Simulation summary

According to HSE06 + transition-state theory with r2SCAN prefactors, an O vacancy filled by one H in amorphous In-Ga-Zn oxide, In:Ga:Zn atomic ratio 5:1:6 (mean across sites) (remark: a learned potential made the glass; not checked against measurements; in r2SCAN it would probably ionise first at some sites) has a log₁₀ Γ (Γ in s⁻¹), minimum-barrier hop from metal-bonded H to hydroxyl, charge +1, T = 100 °C of -0.9.
According to DD-PBE0 + transition-state theory with r2SCAN prefactors, an O vacancy holding one H in amorphous In-Ga oxide (In:Ga = 2:1) (mean over sites) (remark: a learned potential made the glass; not checked against measurements; in r2SCAN it would probably ionise first at some sites) has a log10 k_hop(100 °C) in s⁻¹, minimum-E_a H migration between metal cations, defect charge +1 of -9.5, a log10 k_hop(250 °C) in s⁻¹, minimum-E_a H migration between metal cations, defect charge +1 of -2.9 and a log10 k_hop(400 °C) in s⁻¹, minimum-E_a H migration between metal cations, defect charge +1 of 0.7.